Task: estimate the r²SCAN + harmonic transition-state theory result for interstitial N diffusion in trigonal ditungsten carbide (space group P-31m) (N replacing C at rest, the C atom expelled, fastest in-plane direction of (001), 1 bar NH3 + 1 bar H2, ideal dilute solution, no compound phase) (remark: not checked against measurements; the lowest interstitial has a host atom off its site, which may take a high barrier to reach; in the undisturbed crystal it would dissolve less, bind to vacancies more strongly and perhaps move faster; one saddle of the network is mostly a move of host atoms, with an assumed prefactor; reaching this path from the most stable site may cost more).
Answer: base-10 logarithm of the permeability in atoms per meter per second at 100 °C -12.2, base-10 logarithm of the permeability in atoms per meter per second at 400 °C 3.5 and base-10 logarithm of the permeability in atoms per meter per second at 800 °C 10.9

Task: estimate the rev-vdW-DF2//r²SCAN+rVV10 result for the reaction O-La(C5H5)2* + O3 → O-La(C5H5)(C5H5O3)* (oxidant's insertion; following O-H* + LaCp3 → O-La(C5H5)2* + CpH; the grafted La is bonded to two O and two OH of the surface) on α-cristobalite SiO2(101) with 4.9 single Si-OH groups per nm² (in-plane supercell area 1.63 nm²) (remark: not checked against measurements; one determinant describes ozone poorly; other bonds change too).
Answer: activation energy referenced to an intermediate 0.61 eV, ΔE‡ measured from the infinitely separated reactants -0.25 eV and barrier for the back reaction out of an intermediate 0.58 eV

Task: estimate the hybrid DFT (HSE06) result for Hg on Mg's site in MgO (space group Fm-3m) (net spin 2 μB at charge +2 and 1 μB at charge +1) (remark: such values missed their lab check).
Answer: relaxation energy in charge state +2, from the equilibrium geometry of charge state +1 0.94 eV, Huang-Rhys parameter for charge state +2, from the relaxed geometry of charge state +1 14, effective mode energy in charge state +2, one-dimensional +2/+1 configuration coordinate 57 meV, relaxation energy in charge state +1, from the equilibrium geometry of charge state +2 1.06 eV, Huang-Rhys parameter for charge state +1, from the relaxed geometry of charge state +2 15 and effective mode energy in charge state +1, one-dimensional +2/+1 configuration coordinate 61 meV

Q: What does r²SCAN with half a core hole give for an O atom (neighbours Ga at 1.85 Å (which has 4 O), Ga at 1.86 Å (4 O), In at 2.18 Å (6 O)) in amorphous In-Ga-O with In:Ga = 1:5 (pristine, quenched model 6, 1 eV broadening, energies calibrated against the measured ZnO peak) (remark: such values missed their lab check; a learned potential made the glass)?
A: The O K-edge XANES onset energy at σ = 0.25 Mb is 532.55 eV, the centroid energy of the O K-edge absorption spectrum between 528 and 548 eV is 538.91 eV, the O K-edge XANES peak energy (peak 1 of 2) is 536.5 eV and the position of the 2nd of 2 oxygen K-edge absorption peaks is 544.3 eV.